Simulation summary

Mo1 O3 (space group R3c, #161), temperature: 600 K / r2SCAN / median mean free path Λ of thermal energy carriers: 3.8 nm / median group speed of heat-conducting phonon modes: 3.0 km s⁻¹ / median relaxation time τ of the heat carriers: 1.2 ps
Cd1 Cu2 Ge1 Se2 Te2 (space group Fmm2, #42), temperature: 300 K / r2SCAN+rVV10 / median mean free path Λ of thermal energy carriers: 99 nm / median group speed of heat-conducting phonon modes: 1.9 km s⁻¹ / median relaxation time τ of the heat carriers: 46 ps
α-GaO(OH) (space group Pnma, #62), temperature: 600 K / r2SCAN / median mean free path Λ of thermal energy carriers: 13 nm / median group speed of heat-conducting phonon modes: 3.5 km s⁻¹ / median relaxation time τ of the heat carriers: 3.4 ps
Ba2Co(BO3)2 (space group C2/m), at 300 K / r2SCAN+U / median mean free path Λ of thermal energy carriers: 9.2 nm / median group speed of heat-conducting phonon modes: 2.4 km s⁻¹ / median relaxation time τ of the heat carriers: 3.6 ps